Within DFT (LDA), the (010) surface of GeSi4C in Cm (7.2 Å film) is found to have an E_vac − E_CBM of 5.00 eV. A slab cut parallel to the (010) plane of Hg2ZnTe3 (~13 Å thick ({110} of the parent cubic lattice), outermost Te replaced by S) was studied in RPBE+D3, where its E_vac − E_CBM equals 4.49 eV. A (111) slab of diamond cubic silicon in Fd-3m (6.3 Å thick hydrogen-passivated film) was studied in HSEsol, where its E_vac − E_CBM equals 3.31 eV. Within DFT (LDA), a (101) slab of beta-copper(I) tetraiodomercurate(II) (11.1 Å slab) is found to have an E_vac − E_CBM of 4.50 eV.